Computed values

bare Ir(111) surface, Si atom (bonded to 2 Cl, and to 3 Ir of the surface) of intact adsorbed SiCl2, coverage 0.98 per nm² by r2SCAN ΔSCF on r2SCAN+rVV10 geometries (remark: its lab check passed, but had no case like this; at best metastable, as a reacted form is lower) → Si 2p3/2 core-level binding energy relative to EF (calibrated against one experimental peak) 100.45 eV
rhombohedral Sb₂Te₃ (space group #166), Siᵢ center by HSE06 (remark: a lower state may be missing; a further charge may be stable; a charge may not be stable; this method missed its lab check) → q_max (stable charge states) 4 e